Calculated properties

1. non-crystalline In-Zn oxide of metal composition In:Zn = 1:1, In atom (neighbours O at 2.07, 2.14, 2.20 and 2.21 Å; H at 1.81 Å; nearest metal Zn at 2.94 Å; 1.81 Å from the defect) at interstitial H (charge -1; as H on metal; nearest metals In at 1.8 Å, Zn at 2.3 Å, Zn at 2.6 Å, Zn at 2.7 Å and In at 3.2 Å): DFT-r2SCAN (remark: such values missed their lab check, which had only other elements; a learned potential made the glass; usually not the lowest form at this charge) quadrupole coupling C_Q of ¹¹⁵In 416 MHz, field-gradient asymmetry η 0.28
2. InGaZnO4 (amorphous, quench rate = 3 K/ps), In atom (bonded to 5 O; to 6 O without the defect; 1.89 Å from the defect) at an O vacancy (charge 0; the missing O was bonded to 2 In and 1 Zn; nearest metals Zn at 1.6 Å, In at 1.9 Å, In at 1.9 Å, Ga at 3.3 Å and Zn at 3.6 Å): LAK on r2SCAN geometries (remark: such values missed their lab check, which had only other elements; a learned potential made the glass) quadrupole coupling C_Q of ¹¹⁵In 141 MHz
3. amorphous multicomponent oxide with In, Ga and Zn cations in a mole ratio of 3:1:2, In atom (bonded to 6 O at 2.05 to 2.23 Å), quenched, defect-free, sample ID 3: HSE06 on r2SCAN geometries (remark: such values missed their lab check, which had only other elements; a learned potential made the glass) quadrupole coupling C_Q of ¹¹⁵In -186 MHz
4. amorphous In-Ga-Zn oxide (In:Ga:Zn = 1:1:2), In atom (bonded to 5 O; to 6 O without the defect; 3.89 Å from the defect) at interstitial H (charge -1; as a hydroxyl; nearest metals Ga at 2.5 Å, In at 2.7 Å, Ga at 2.8 Å, In at 3.0 Å and Zn at 3.1 Å): HSE06 on r2SCAN geometries (remark: such values missed their lab check, which had only other elements; a learned potential made the glass; the structure isn't a minimum in HSE06; metals trap two of the electrons, and in HSE06 such forms are almost never as stable as charge +1; includes a lasting rearrangement of the glass) quadrupole coupling C_Q of ¹¹⁵In -183 MHz
5. amorphous multicomponent oxide with In, Ga and Zn cations in a mole ratio of 10:1:1, In atom (bonded to 6 O at 2.12 to 2.42 Å), quenched, defect-free, sample ID 4: DFT-r2SCAN (remark: such values missed their lab check, which had only other elements; a learned potential made the glass) quadrupole coupling C_Q of ¹¹⁵In 172 MHz, field-gradient asymmetry η 0.70
6. non-crystalline In-Zn oxide of metal composition In:Zn = 2:1, In atom (bonded to 4 O at 2.01 to 2.09 Å), quenched, defect-free, sample ID 2: LAK on r2SCAN geometries (remark: such values missed their lab check, which had only other elements; a learned potential made the glass) quadrupole coupling C_Q of ¹¹⁵In -202 MHz
7. amorphous multicomponent oxide with In, Ga and Zn cations in a mole ratio of 5:1:3, In atom (bonded to 6 O; 3.04 Å from the defect) at an O vacancy holding two H (charge +2; as one H on metal and a hydroxyl; the missing O was bonded to 3 In and 1 Zn; nearest metals In at 2.1 Å, In at 2.1 Å, In at 2.6 Å, Zn at 2.7 Å and In at 3.6 Å): DFT-r2SCAN (remark: such values missed their lab check, which had only other elements; a learned potential made the glass; includes a lasting rearrangement of the glass) quadrupole coupling C_Q of ¹¹⁵In -231 MHz, field-gradient asymmetry η 0.52
8. amorphous multicomponent oxide with In, Ga and Zn cations in a mole ratio of 4:2:3, In atom (bonded to 5 O at 2.05 to 2.24 Å), quenched, defect-free, sample ID 3: DFT-r2SCAN (remark: such values missed their lab check, which had only other elements; a learned potential made the glass) quadrupole coupling C_Q of ¹¹⁵In 232 MHz, field-gradient asymmetry η 0.71
9. a-In2O3, In atom (bonded to 6 O; 2.71 Å from the defect) at interstitial H (charge -1; as a hydroxyl; nearest metals In at 2.6 Å, In at 2.7 Å, In at 2.7 Å, In at 2.8 Å and In at 2.9 Å): DFT-r2SCAN (remark: such values missed their lab check, which had only other elements; a learned potential made the glass; it may ionize in a larger cell; metals trap two of the electrons, and in HSE06 such forms are almost never as stable as charge +1) quadrupole coupling C_Q of ¹¹⁵In 247 MHz, field-gradient asymmetry η 0.80
10. amorphous In-Zn oxide (In:Zn = 5:1), In atom (bonded to 6 O; 3.76 Å from the defect) at an O vacancy holding two H (charge +2; as one H on metal and a hydroxyl; the missing O was bonded to 4 In and 1 Zn; nearest metals Zn at 2.0 Å, In at 2.3 Å, In at 2.6 Å, In at 2.7 Å and In at 2.8 Å): HSE06 on r2SCAN geometries (remark: such values missed their lab check, which had only other elements; a learned potential made the glass) quadrupole coupling C_Q of ¹¹⁵In 221 MHz
11. amorphous In-Ga oxide (In:Ga = 2:1), In atom (bonded to 6 O at 2.14 to 2.44 Å), defect-free, quenched sample 2: DFT-r2SCAN (remark: such values missed their lab check, which had only other elements; a learned potential made the glass; the sign means little, as η is near 1) quadrupole coupling C_Q of ¹¹⁵In 202 MHz, field-gradient asymmetry η 0.96
12. amorphous multicomponent oxide with In, Ga and Zn cations in a mole ratio of 4:1:1, In atom (bonded to 5 O at 2.05 to 2.47 Å), quenched, defect-free, sample ID 3: LAK on r2SCAN geometries (remark: such values missed their lab check, which had only other elements; a learned potential made the glass) quadrupole coupling C_Q of ¹¹⁵In -247 MHz
13. amorphous multicomponent oxide with In, Ga and Zn cations in a mole ratio of 2:1:1, In atom (with a share of the trapped electrons; neighbours O at 2.16, 2.16, 2.24 and 2.48 Å; nearest metal In at 2.73 Å; 2.77 Å from the defect) at interstitial H (charge -1; as a hydroxyl; nearest metals In at 2.7 Å, In at 2.8 Å, In at 2.9 Å, Ga at 2.9 Å and Ga at 2.9 Å): LAK on r2SCAN geometries (remark: such values missed their lab check, which had only other elements; a learned potential made the glass; metals trap two of the electrons, and in HSE06 such forms are almost never as stable as charge +1; includes a lasting rearrangement of the glass) quadrupole coupling C_Q of ¹¹⁵In 519 MHz, field-gradient asymmetry η 0.41
14. amorphous In-Ga oxide (In:Ga = 3:1), In atom (bonded to 5 O at 2.07 to 2.29 Å) (the lower in coupling of 2 such), defect-free, quenched sample 2: LAK on r2SCAN geometries (remark: such values missed their lab check, which had only other elements; a learned potential made the glass) quadrupole coupling C_Q of ¹¹⁵In -175 MHz
15. non-crystalline In-Ga oxide of metal composition In:Ga = 1:5, In atom (bonded to 5 O at 2.06 to 2.41 Å), quenched, defect-free, sample ID 1: LAK on r2SCAN geometries (remark: such values missed their lab check, which had only other elements; a learned potential made the glass; the sign means little, as η is near 1) quadrupole coupling C_Q of ¹¹⁵In -126 MHz
16. amorphous In-Ga-Zn oxide (In:Ga:Zn = 2:2:1), In atom (bonded to 6 O; 2.73 Å from the defect) at interstitial H (charge +1; as a hydroxyl; nearest metals In at 2.3 Å, Ga at 2.6 Å, In at 2.6 Å, In at 2.7 Å and Ga at 2.9 Å): LAK on r2SCAN geometries (remark: such values missed their lab check, which had only other elements; a learned potential made the glass; the sign means little, as η is near 1) quadrupole coupling C_Q of ¹¹⁵In 198 MHz
17. amorphous multicomponent oxide with In, Ga and Zn cations in a mole ratio of 1:1:4, In atom (bonded to 5 O; 3.79 Å from the defect) at an O vacancy holding one H (charge -1; as H on metal; the missing O was bonded to 2 Ga and 1 Zn; nearest metals Ga at 1.8 Å, Zn at 1.9 Å, Ga at 2.7 Å, Ga at 3.1 Å and Ga at 3.4 Å): LAK on r2SCAN geometries (remark: such values missed their lab check, which had only other elements; a learned potential made the glass; it may ionize in a larger cell; metals trap two of the electrons, and in HSE06 such forms are almost never as stable as charge +1) quadrupole coupling C_Q of ¹¹⁵In 210 MHz
18. non-crystalline In-Ga oxide of metal composition In:Ga = 1:1, In atom (bonded to 5 O; to 6 O without the defect; 2.49 Å from the defect) at an O vacancy (charge 0; the missing O was bonded to 4 In; nearest metals In at 1.7 Å, In at 2.1 Å, In at 2.5 Å, In at 2.6 Å and Ga at 3.8 Å): HSE06 on r2SCAN geometries (remark: such values missed their lab check, which had only other elements; a learned potential made the glass; includes a lasting rearrangement of the glass) quadrupole coupling C_Q of ¹¹⁵In 222 MHz
19. non-crystalline In-Zn oxide of metal composition In:Zn = 1:2, In atom (bonded to 5 O; to 6 O without the defect; 2.65 Å from the defect) at an O vacancy holding two H (charge +2; as one H on metal and a hydroxyl; the missing O was bonded to 2 In and 2 Zn; nearest metals Zn at 2.0 Å, In at 2.1 Å, In at 2.6 Å, Zn at 3.0 Å and Zn at 3.0 Å): DFT-r2SCAN (remark: such values missed their lab check, which had only other elements; a learned potential made the glass) quadrupole coupling C_Q of ¹¹⁵In -250 MHz, field-gradient asymmetry η 0.79
20. amorphous multicomponent oxide with In, Ga and Zn cations in a mole ratio of 3:2:1, In atom (bonded to 6 O; 3.61 Å from the defect) at interstitial H (charge +1; as a hydroxyl; nearest metals In at 2.5 Å, In at 2.7 Å, In at 2.7 Å, In at 2.9 Å and Ga at 2.9 Å): DFT-r2SCAN (remark: such values missed their lab check, which had only other elements; a learned potential made the glass) quadrupole coupling C_Q of ¹¹⁵In -47 MHz, field-gradient asymmetry η 0.59